Computed values

Ir (Fm-3m, no. 225), (111) cleavage with Li replacing Ir atoms at the fracture plane, 1 Li per 4 primitive in-plane unit cells (planar density 3.91 × 10¹⁴ cm⁻²), electrically neutral cell, fracture plane between layers initially 2.22 Å apart by r2SCAN meta-GGA => rigid separation energy (at a rigid opening of 0.25 Å) 0.519 J/m², rigid separation energy (at a rigid opening of 0.45 Å) 1.293 J/m², rigid separation energy (at a rigid opening of 0.65 Å) 2.095 J/m², rigid separation energy (at a rigid opening of 0.9 Å) 2.968 J/m², rigid separation energy (at a rigid opening of 1.4 Å) 4.136 J/m², rigid separation energy (at a rigid opening of 2.2 Å) 4.898 J/m²
Ru (P6_3/mmc, no. 194), (0001) cleavage with Co replacing Ru atoms at the fracture plane, 1 Co per 2 primitive in-plane unit cells (planar density 7.9 × 10¹⁴ cm⁻²), electrically neutral cell, fracture plane between layers initially 2.13 Å apart by r2SCAN meta-GGA => rigid separation energy (at a rigid opening of 2.2 Å) 4.899 J/m², rigid separation energy (rigidly separated, far apart) 5.377 J/m²
CoSi2 (Fm-3m), cleavage through a sheet of B on Si sites in the (111) plane, fluorite-type structure, 2.05 B per nm² or 1 per 4 primitive cells of the plane, neutral cell, cut between atomic planes 1.53 Å apart, with Si outermost on both sides by r2SCAN meta-GGA => rigid separation energy (rigidly separated, far apart) 3.674 J/m²
TiO2 (P4_2/mnm, no. 136), cleavage along the (111) plane, rutile-type, corrugated fracture surface, 0.24 Å interlock between the two sides, O-terminated both sides by r2SCAN meta-GGA (remark: may depend on the slab's thickness; this cut was chosen for its relaxed work, and a flat one may break fewer bonds) => rigid separation energy (rigidly separated, far apart) 6.247 J/m²
MgAl2O4 (Fd-3m), cleavage on the (100) plane, spinel structure, cut between atomic planes 0.90 Å apart, with O outermost on one side and Mg on the other by r2SCAN meta-GGA (remark: may depend on the slab's thickness) => rigid separation energy (rigidly separated, far apart) 5.739 J/m²
PdSi (Pnma, no. 62), cleavage along the (100) plane, isostructural with MnP, b axis shortest and c longest, split between layers 0.83 Å apart to give two silicon-terminated surfaces by r2SCAN meta-GGA => rigid separation energy (at a rigid opening of 1.4 Å) 2.734 J/m², rigid separation energy (at a rigid opening of 1.9 Å) 3.175 J/m², rigid separation energy (at a rigid opening of 2.6 Å) 3.461 J/m², rigid separation energy (at a rigid opening of 3.6 Å) 3.547 J/m², rigid separation energy (rigidly separated, far apart) 3.584 J/m²
Fe (Im-3m, no. 229), (100) cleavage with Si replacing Fe atoms at the fracture plane, 1 Si per 4 primitive in-plane unit cells (planar density 3.22 × 10¹⁴ cm⁻²), electrically neutral cell, fracture plane between layers initially 1.39 Å apart by DFT (PBEsol) => rigid separation energy (rigidly separated, far apart) 5.931 J/m²